Calculated properties

| Compound | System | Method | Net spin on all the O atoms [electrons] | Net spin on all the Ta atoms [electrons] | Net spin on all the Zr atoms [electrons] |
|---|---|---|---|---|---|
| m-ZrO₂ | Ta-on-Zr substitution, charge 0, spin 1/2, about C1 symmetry | r²SCAN on HSE06 geometries | 0.24 | 0.60 | 0.16 |